crystal, system, method, remark, IR intensity per cell with the field normal to the surface [km/mol]
clean Si(001)-2×1, "band of the rock of PH2 bonded to Si (one mode per cell) at the reacting site after the step PH3(g) → PH2* + H* (at the two atoms of one dimer (bare Si and bare C)), 2.4 nm² cell", r2SCAN+rVV10, "not checked against measurements; this method's intensities are noisy on Si and Ge, and weak ones by twofold or more; the product may have lower forms", 0.3
amorphous SiO2 with 4.1 OH/nm², "band of the C-H stretch of CH3 bonded to N (the higher in wavenumber of 2 such; 3 modes per cell) at the reacting site after the step O-H* + SiMe2(NMe2)2 → O-SiMe(NMe2)2* + CH4, 1.5 nm² cell", rev-vdW-DF2, "not checked against measurements; one small patch, and a learned potential made the glass; the product may have lower forms", 17
(0001)-oriented β-Si3N4 with 6.0 NH2 and 6.0 NH surface species per nm², "band of the torsion of NH2 bonded to Mo (one mode per cell) at the reacting site after the step N-MoCl4* + NH3 → N-MoCl3(NH2)* + HCl (earlier: MoCl5 binds at N-H and loses Cl as HCl; one surface proton had also moved), 1.5 nm² cell", rev-vdW-DF2, "not checked against measurements; the product may have lower forms; less sure, as it couples to atoms that were held", 13